{"formula": "stibnite Sb2S3", "sg": "Pnma", "case": "F on S's site, site 4c at 0.38 0.25 0.56", "xc": "HSE06", "remark": "further charges may be stable", "(+/-) transition level above the valence band [eV]": 1.48, "(+/-) transition level below the conduction band [eV]": 0.33}
{"formula": "Nb2Co2Pd", "sg": "P4/mbm", "xc": "r²SCAN", "remark": "The state that began with all its spins parallel has moments of quite other sizes, and lies 15 meV per spin above this order in r2SCAN, which is far less than in the model. So its spins don't follow the model, and none of these values can be relied on", "mean spins by Hirshfeld partitioning (Co) [μB]": 0.76}
{"formula": "Hf3Au4Ge2", "sg": "P-62m", "xc": "r²SCAN", "hafnium electric field gradient (V_zz) [×10²¹ V/m²]": -8.01, "Hf NQCC (absolute value) [MHz]": 652, "highest ν_NQR(Hf) [MHz]": 140}
{"formula": "AlRb6S4", "sg": "P63mc, No. 186", "xc": "r2SCAN+rVV10", "Al–S nearest-neighbor distance [angstrom]": 2.29, "Rb–S nearest-neighbor distance [angstrom]": 3.31}
{"formula": "Cu2GeSTe3Zn", "sg": "Cm, No. 8", "xc": "GW (G0W0@HSE06)", "theoretical direct band gap [eV]": 0.94}
{"formula": "Mg6MnPt5", "sg": "Immm, No. 71", "xc": "r2SCAN + SOC", "MAE density [MJ/m³]": 0.40, "magnetic anisotropy ΔE [meV per magnetic atom]": 0.48, "anisotropy field B_a [T]": 4.3}
{"formula": "Ir2PtRh8", "sg": "C2/m, No. 12", "case": "193Ir Mössbauer effect", "xc": "r²SCAN", "Mössbauer quadrupole splitting of iridium [mm/s]": -0.10, "iridium electric field gradient (V_zz) [×10²¹ V/m²]": -0.67, "quadrupole asymmetry parameter for iridium": 0.18}
{"formula": "Ag4Ba2Ga3Ge", "sg": "P-4m2, No. 115", "xc": "r²SCAN", "C12 [GPa]": 23.7, "C44 [GPa]": 13.4}
{"formula": "BaBiO8P2", "sg": "P-3, No. 147", "xc": "HSE06", "theoretical VBM–CBM gap [eV]": 1.05}
{"formula": "LiFe2Br8", "sg": "P-1", "xc": "r2SCAN+U+rVV10", "maximum spin moment within an atomic sphere [Bohr magnetons]": 3.83}
{"formula": "Na2S6SeV3", "sg": "Amm2, No. 38", "xc": "r²SCAN", "net magnetic moment μ [μB per atom]": 0.00}
{"formula": "geikielite (MgO3Ti)", "case": "Nb_{Ti} defect, at the allowed chemical potentials that minimize its formation energy", "xc": "r2SCAN with HSE06 band edges", "formation energy in the +1 charge state with the Fermi level at the valence band maximum [eV]": -3.86, "formation energy in the 0 charge state with the Fermi level at the valence band maximum [eV]": 0.66, "formation energy in the -1 charge state with the Fermi level at the valence band maximum [eV]": 5.61}
{"formula": "MnGe", "sg": "P63/mmc", "xc": "r2SCAN + SOC", "MAE density [MJ/m³]": -0.069, "magnetic anisotropy ΔE [meV per magnetic atom]": -0.014}
{"formula": "YNbN2", "sg": "P63/mmc", "xc": "r2SCAN + SOC", "remark": "The undoped crystal's own electrons and holes change the coefficient by 10 μV/K or more up to 10¹⁸ per cm³ at 300 K, up to 10¹⁹ at 600 K and up to 10²⁰ at 900 K, and the second set's often at heavier doping and lower temperature too. Those values hang on the gap, and on giving electrons and holes the same relaxation time. r2SCAN usually makes a gap too narrow. HSE06 gives these bands a gap of 0.35 eV", "Seebeck coefficient S of the undoped material at 900 K [μV/K]": -3}
{"formula": "HgIn3Na2", "sg": "Pmm2, No. 25", "xc": "r²SCAN", "luminous transmittance T_lum for a 10 nm thin film [%]": 33}
{"formula": "Au2Ba5Zn", "sg": "I4/mcm, No. 140", "case": "197Au Mössbauer effect", "xc": "r²SCAN", "Mössbauer quadrupole splitting of gold [mm/s]": 1.25, "gold electric field gradient (V_zz) [×10²¹ V/m²]": 10.2, "quadrupole asymmetry parameter for gold": 0.99}
{"formula": "La2Au2In", "sg": "P4/mbm", "case": "197Au Mössbauer spectrum", "xc": "r²SCAN", "Mössbauer quadrupole splitting of gold [mm/s]": 2.82, "gold electric field gradient (V_zz) [×10²¹ V/m²]": 26.6, "quadrupole asymmetry parameter for gold": 0.03}
{"formula": "Ba3Fe2O7", "sg": "I4/mmm, No. 139", "xc": "r²SCAN", "θ_CW [K]": 639}
{"formula": "H2KO6P2V", "sg": "Cmc21, No. 36", "case": "temperature: 300 K", "xc": "r2SCAN+U", "intragranular κ_lat along the c axis (grain size 100 nm) [W m⁻¹ K⁻¹]": 0.58}
{"formula": "As3Cd2SbSn2", "sg": "C2, No. 5", "xc": "r2SCAN+rVV10", "square root of the per-axis mean-square displacement (MSD) of Cd at 0 K [angstrom]": 0.048, "square root of the per-axis mean-square displacement (MSD) of Sn at 0 K [angstrom]": 0.040, "square root of the per-axis mean-square displacement (MSD) of Sb at 0 K [angstrom]": 0.041, "square root of the per-axis mean-square displacement (MSD) of As at 0 K [angstrom]": 0.044}
{"formula": "CuIrMg3RhY3", "sg": "P-6, No. 174", "xc": "r²SCAN", "iridium electric field gradient (V_zz) [×10²¹ V/m²]": 17.4, "quadrupole asymmetry parameter for iridium": 0.00, "Ir NQCC (absolute value) [MHz]": 343, "highest ν_NQR(Ir) [MHz]": 172}
{"formula": "LiI", "sg": "Fm-3m", "xc": "vdW-DF2", "Γ-point TO mode frequency [1/cm]": 65.7, "lab value": "zone-centre TO phonon = 141.6 cm⁻¹ (300 K)"}
{"formula": "BiPoCl", "sg": "P3m1", "xc": "r2SCAN+rVV10", "DOS at E_F with SOC [per eV per atom]": 0.014}
{"formula": "Ba4O10Zr3", "sg": "I4/mmm, No. 139", "case": "K_{Ba} defect, crystallographic site 4e at (0, 0, 0.3), synthesis conditions most favoring the defect", "xc": "r2SCAN with HSE06 band edges", "E_form (E_F at midgap) [eV]": -0.44}